Computed values

Crystal, System, Functional, Remark, Result
"loss of one H atom from adsorbed MoHCl4 to the Mo(110) surface, leaving MoCl4* and H*", -, harmonic transition-state theory on rev-vdW-DF2, this method missed its lab check on barriers; the saddle is mainly another motion than the bond's breaking, "lg(k_fwd/s⁻¹) at 200 °C 8.1; lg(k_fwd/s⁻¹) at 300 °C 8.9; lg(k_fwd/s⁻¹) at 400 °C 9.4; log10 of the reverse rate constant in s⁻¹ at 300 °C, per site at unit coverages -0.8"
the reaction Al(iPr-amd)(C2H5)* → Al(C2H5)* + iPr-amd* on Al-terminated θ-CuAl2(001), "iPr-amd: N,N'-diisopropylacetamidinate", harmonic transition-state theory on r²SCAN+rVV10//rev-vdW-DF2, the same calculation in rev-vdW-DF2 missed its lab check on barriers; DFT didn't follow the whole path, "lg(k_fwd/s⁻¹) at 200 °C 1.9; lg(k_fwd/s⁻¹) at 300 °C 4.0; lg(k_fwd/s⁻¹) at 400 °C 5.5; log10 of the reverse rate constant in s⁻¹ at 300 °C, per site at unit coverages 2.5"
step in which adsorbed C2H4 and adsorbed O react to give adsorbed CH2CH and adsorbed OH on Cu(111), -, harmonic transition-state theory on r²SCAN+rVV10//rev-vdW-DF2, the same calculation in rev-vdW-DF2 missed its lab check on barriers, "log10 of the forward rate constant in s⁻¹ at 200 °C, per site at unit coverages 3.0; log10 of the forward rate constant in s⁻¹ at 300 °C, per site at unit coverages 4.7; log10 of the forward rate constant in s⁻¹ at 400 °C, per site at unit coverages 5.8; log10 of the reverse rate constant in s⁻¹ at 300 °C, per site at unit coverages 4.5"
surface reaction cyclo[C(CH2CH3)CH2CH2CH2CH2](ads) → cyclo[C(CH2CH3)CH2CH2CH2CH](ads) + H(ads) on Ir(211), -, harmonic transition-state theory on optB88-vdW//rev-vdW-DF2, the same calculation in rev-vdW-DF2 missed its lab check on barriers, "lg(k_fwd/s⁻¹) at 200 °C 12.9; lg(k_fwd/s⁻¹) at 300 °C 12.9; lg(k_fwd/s⁻¹) at 400 °C 12.9; log10 of the reverse rate constant in s⁻¹ at 300 °C, per site at unit coverages 3.9"
splitting of chemisorbed HCO into adsorbed CO and a hydrogen adatom on Si-terminated Mo3Si(110), -, harmonic transition-state theory on RPBE//rev-vdW-DF2, the saddle is mainly another motion than the bond's breaking, "lg(k_fwd/s⁻¹) at 200 °C 11.4; lg(k_fwd/s⁻¹) at 300 °C 11.9; lg(k_fwd/s⁻¹) at 400 °C 12.2; log10 of the reverse rate constant in s⁻¹ at 300 °C, per site at unit coverages 4.3"
reaction CNH2* → NH2* + C* on N-terminated ε-TaN(10-11), -, harmonic transition-state theory on r²SCAN+rVV10//rev-vdW-DF2, the same calculation in rev-vdW-DF2 missed its lab check on barriers, "lg(k_fwd/s⁻¹) at 200 °C 1.6; lg(k_fwd/s⁻¹) at 300 °C 3.7; lg(k_fwd/s⁻¹) at 400 °C 5.1; log10 of the reverse rate constant in s⁻¹ at 300 °C, per site at unit coverages -3.3"
decomposition of adsorbed Al(acac)Cl2 to adsorbed AlCl2 and an adsorbed acetylacetonate ligand on the Al/Rh-terminated (110) surface of RhAl, acac: acetylacetonate, harmonic transition-state theory on r²SCAN+rVV10//rev-vdW-DF2, the same calculation in rev-vdW-DF2 missed its lab check on barriers; DFT didn't follow the whole path, "lg(k_fwd/s⁻¹) at 200 °C -0.4; lg(k_fwd/s⁻¹) at 300 °C 2.5; lg(k_fwd/s⁻¹) at 400 °C 4.5; log10 of the reverse rate constant in s⁻¹ at 300 °C, per site at unit coverages 8.3; log10 of the reaction probability per gas-surface collision at 300 °C -1.0"
elementary step CHNC* + * → CH* + CN* on Ru(10-11), -, harmonic transition-state theory on optB88-vdW//rev-vdW-DF2, the same calculation in rev-vdW-DF2 missed its lab check on barriers, "lg(k_fwd/s⁻¹) at 200 °C 10.0; lg(k_fwd/s⁻¹) at 300 °C 10.6; lg(k_fwd/s⁻¹) at 400 °C 11.0; log10 of the reverse rate constant in s⁻¹ at 300 °C, per site at unit coverages -3.1"